{"compound": "SnZn3O4", "space_group": "P3m1, no. 156", "method": "LDA", "remark": "doubtful: the gap is so narrow that the bands may be crossed or inverted", "calculated minimum direct band gap [eV]": 0.560}
{"compound": "ordered Si0.5Ge0.5", "space_group": "P-6m2, no. 187", "method": "GFN1-xTB (tight binding)", "stiffness matrix element C44 [GPa]": 28.77, "polycrystalline Poisson's ratio ν (Hill average)": 0.288, "Vickers hardness predicted by an empirical model [GPa]": 5.654, "speed of sound (longitudinal, polycrystalline) [km/s]": 5.902, "shear sound speed (polycrystalline) [km/s]": 3.222, "Debye temperature from elastic wave velocities [K]": 375.2}